{"compound": "GaAlN2", "space_group": "P3m1", "system": "(11-20) surface, 7.9 Å film", "method": "DFT (PBE)", "remark": "doubtful: it includes the strain energy of another functional's geometry", "surface energy [J/m²]": 2.01}
{"compound": "antifluorite sodium telluride(111) surface", "system": "8.4 Å film", "method": "DFT (PBEsol)", "surface energy [J/m²]": 0.20}
{"compound": "Al2Ni", "space_group": "P-3m1", "system": "(11-20) surface, 7.0 Å film", "method": "DFT (PBEsol)", "surface energy [J/m²]": 1.58}
{"compound": "ruthenium (Ru)", "system": "(10-10) facet, 9.3 Å film", "method": "DFT (PBE)", "remark": "doubtful: it includes the strain energy of another functional's geometry", "surface energy [J/m²]": 3.00}
{"compound": "tantalum hemicarbide (Ta2C)", "space_group": "R-3m", "system": "(11-20) facet, 6.2 Å film", "method": "DFT (PBEsol)", "surface energy [J/m²]": 3.67}
{"compound": "MnFe2", "space_group": "Fmmm", "system": "(001) surface, 6.0 Å film", "method": "MEAM (force field)", "surface energy [J/m²]": 2.31}
{"compound": "TaSi(0001) surface", "space_group": "P6_3/mmc", "system": "9.8 Å film", "method": "PET-OMat-S (machine-learned potential)", "surface energy [J/m²]": 1.32}
{"compound": "AlBN2", "space_group": "R3m", "system": "(11-20) surface, 5.7 Å film", "method": "PET-MAD-S 1.6+D3(BJ) (machine-learned potential)", "surface energy [J/m²]": 1.07}
{"compound": "ordered Hf0.5Ti0.5O2(100) surface", "space_group": "P2_1", "system": "4.9 Å film", "method": "DFT (PBE)", "surface energy [J/m²]": 1.11}
{"compound": "mercury sulfide (HgS)", "space_group": "P6_3mc", "system": "(10-10) facet, 10.8 Å film", "method": "DFT-LDA", "remark": "doubtful: it includes the strain energy of another functional's geometry", "surface energy [J/m²]": 0.55}
{"compound": "RhCuAl2", "space_group": "P4/mmm", "system": "(110) surface, 8.4 Å film", "method": "DFT (PBEsol)", "surface energy [J/m²]": 1.57}
{"compound": "ScBSe3(100) surface", "space_group": "I-4m2", "system": "7.2 Å film", "method": "DFT (PBEsol)", "surface energy [J/m²]": 0.39}